Computed values

[LDA] bulk Janus 3R-MoSSe, free-standing 2D crystal, 3 monolayers (remark: doubtful): ionization energy = 4.47 eV
[PBE0@PBE] InGaAlN3 (indium gallium aluminum nitride) (P2_1): theoretical smallest direct gap = 3.521 eV